First-principles data

compound & space group & case & functional & remark & result \\
\hline
Pd4Te7S & R3 & - & PBEsol & doubtful: it includes the strain energy of another functional's geometry & heat of formation -0.29 eV/atom \\
AsAuTe$_{2}$(11$\bar{2}$0) & P3m1 & 9.4 Å film & PBEsol & - & WF 4.53 eV \\
SSe$_{5}$ & C2 & - & PBE+D3(BJ) & - & orientationally averaged effective hole mass (harmonic average) 0.302 m₀; isotropic shear modulus μ (Hill approximation) 16.34 GPa; modulus of elasticity (Hill average) 40.20 GPa; frequency of the highest optical mode at Γ in the computed cell 295.9 1/cm; Voigt-Reuss-Hill Poisson ratio ν$_{VRH}$ 0.230 \\
AlGaInSb$_{3}$ & Imm2 & - & PBEsol & - & lattice parameter along the a axis 4.439 Å; unit-cell edge length b 4.445 Å; unit-cell edge length c 18.71 Å \\
MgTlY(10$\bar{1}$0) & P$\bar{6}$2m & 13.1 Å film & PBE & - & nearest-neighbor distance averaged over all atoms 3.026 Å; slab thickness between the outermost nuclei 11.74 Å; minimum nearest-neighbour distance 2.922 Å \\
GeBiSbTe4 & - & sheet & PBE0@PBE & doubtful & electron affinity χ 4.23 eV \\
HgP4 & P21/c & Si substituting for P (next to 2 P), 1 in 24 & PBEsol & doubtful: it relaxed to a cell whose proportions differ from the given one's by over 8% & substitution energy 0.42 eV \\
CdGeN2 & R3m & - & SevenNet-l3i5 (machine-learned potential) & - & heat of formation 0.30 eV/atom \\
CoO$_{4}$Pt$_{2}$Zn & P2/m & - & r2SCAN & doubtful & DOS within ~0.4 eV of E$_{F}$ 0.461 states/eV per atom \\
Ga3AlO6 & R3 & Hg substituting for Ga (site 1 of 3), 1 in 12 & PBEsol+D3 & - & total magnetization of the cell 1 Bohr magnetons; maximum local spin moment 0.162 Bohr magnetons \\
Al$_{4}$CuRu & R$\bar{3}$m & - & r2SCAN & - & DOS within ~0.4 eV of E$_{F}$ 0.368 states/eV per atom \\
In2Al3As5 & R3m & - & PBEsol & - & bulk modulus B 65 GPa \\